Calculated properties

Crystal, Space group, System, observed, Theory, Remark, Result
TaW, No. 227, -, -, r2SCAN, -, volume per atom 16.8 Å³ per atom
Al5Se8, No. 216, -, -, PBEsol, -, modulus of rigidity 14 GPa; elastic modulus (E) 38 GPa
bcc Fe, No. 229, -, -, "r2SCAN, with independent particles", -, film extinction coefficient at 365 nm 2.84; refractive index n of the film at 365 nm 3.15
SrCaYBiO6, No. 2, wavelength: 589, -, "HSE06 with independent particles, at 589 nm", -, "real part of the refractive index at 589 nm from HSE06 bands (provided the direct gap exceeds the photon energy) 1.99; Δn at 589 nm (HSE06 bands, for hν < direct E_g) 0.020"
NbMoB, No. 63, -, -, isotropic Eliashberg theory in r2SCAN, -, "superconducting critical temperature T_c (isotropic Migdal–Eliashberg, r2SCAN, with any spin–orbit coupling correction) 0.0 K"
BaZnPb, No. 194, -, -, r2SCAN+rVV10, -, formation energy from the elements -0.55 eV per atom
TiTe3, P21/m, (10-1) surface, -, r2SCAN+rVV10, -, surface energy γ 0.25 J/m²
KNb5Te8, No. 12, -, -, r2SCAN+rVV10, -, formation energy from the elements -0.61 eV per atom
ScBC, No. 63, -, -, r2SCAN, -, total magnetic moment per atom 0.00 μB per atom
ferropseudobrookite (FeTi2O5), -, -, -, HSE06, -, "highest zone-centre vibrational wavenumber from HSE06, excluding the LO shift 778 cm⁻¹; IR intensity of the strongest mode (HSE06) 2774 km/mol per formula unit; total IR intensity per unit volume (HSE06) 126.36 km/mol per Å³; relative contribution of the most intense peak to the total infrared intensity at the HSE06 level 24 %; HSE06 frequency of the most intense IR mode 380 cm⁻¹"
Ta2Nb5W5, No. 12, -, -, r2SCAN, -, formation energy from the elements -0.04 eV per atom
Ti2C, Fd-3m, -, -, "Meep, on r2SCAN+rVV10", -, 365 nm extinction ratio as a wire-grid polarizer 26.7 dB; TM transmittance of the wire-grid polarizer at 365 nm 66 %
Sn2O3, No. 148, -, -, r2SCAN+rVV10, -, modulus of rigidity 24 GPa; elastic modulus (E) 59 GPa
MgS, F-43m, "gap: own, wavelength: 633, height: 127", -, "r2SCAN+rVV10, with independent particles", -, max. principal RI (λ = 633 nm) 2.07
LaNb3O9, No. 12, (31-1) surface plane, -, r2SCAN+rVV10, may be polar, surface energy γ 1.30 J/m²
Pd2Zn, I4/mmm, -, -, anisotropic Eliashberg theory in r2SCAN, -, r2SCAN superconducting critical temperature from the anisotropic Eliashberg equations with any spin–orbit coupling (SOC) correction applied 0.0 K
Ca5Bi3, No. 193, -, -, r2SCAN+rVV10, the magnetic order is undecided, total magnetic moment per atom 0.12 μB per atom
Zr3Tc2Ga, P4/mmm, -, -, r2SCAN, -, formation energy from the elements -0.54 eV per atom
Sr3SbN, No. 194, "wavelength: 980, thickness: 1500, diameter: 30, bias: 3, gap: HSE06, bands: semilocal", -, "HSE06, with r2SCAN's spin-orbit correction", -, calculated energy gap of the photodiode's absorbing layer 1.48 eV
Cu3Au-type ScIr3, -, -, -, "the Boltzmann equation for a metal (r2SCAN, scaled by Ziman's formula, with PBEsol's spin-orbit correction)", -, ρ_ph(77 K) from Ziman's resistivity formula 4.76 micro-ohm cm
Al3O3N, No. 166, -, -, r2SCAN, -, volume per atom 9.1 Å³ per atom
La3Mg7In4, No. 71, (011) surface plane, -, r2SCAN+rVV10, -, E_vac − E_F 3.49 eV
Mg3HgSe4, No. 121, -, -, r2SCAN+rVV10, -, formation energy from the elements -1.14 eV per atom
NiTeO3, No. 62, "gap: HSE06, wavelength: 281, period: 113, width: 34, height: 170", -, "Meep, on r2SCAN+U with the gap of HSE06", -, 281 nm extinction ratio as a wire-grid polarizer 7.3 dB; TM transmittance of the wire-grid polarizer at 281 nm 77 %
Zr2Si, No. 140, -, -, "r2SCAN, for the best-conducting or the mean polarisation", above a zero of ε1 at 2.34 eV that is too damped to count, lowest plasmon excitation energy (polarization-averaged or polarized along the best-conducting direction) 17.62 eV
SrPrAl3O7, No. 35, -, -, HSE06, 4f levels left out, calculated band gap E_g 5.97 eV
NaInGeSe4, No. 14, -, -, r2SCAN+rVV10, -, formation energy from the elements -0.66 eV per atom
NaIrIn5, P4/mmm, -, -, r2SCAN, -, total magnetic moment per atom 0.00 μB per atom
TbB2C2, No. 127, -, -, r2SCAN, -, K_0 188 GPa
BeZnSi2P4, No. 82, -, -, HSE06, -, valence band complexity factor N_v*K* from HSE06 2.5; hole mass m_h along the lowest-mass direction with the HSE06 hybrid functional 0.52 m0; HSE06 hole effective mass along the heaviest direction 0.54 m0; minimum vertical separation between the two highest valence bands near the VBM (HSE06) 0.02 eV; assured hole Fermi surface complexity factor (HSE06) 2.5; assured HSE06 hole DOS effective mass 0.96 m0
1T-HfS2, -, -, band gap = 1.96 eV (indirect), HSE06, -, calculated band gap E_g 1.85 eV
MgSnAsP, No. 24, -, -, "r2SCAN, averaged at 300 K, over all directions", -, direction-averaged hole mass 0.60 m0